First-principles data

| Formula | Space group | Theory | Mean electron mass [m_e] |
|---|---|---|---|
| CsH2AsO4 | Fdd2 | vdW-DF2 | 0.46 |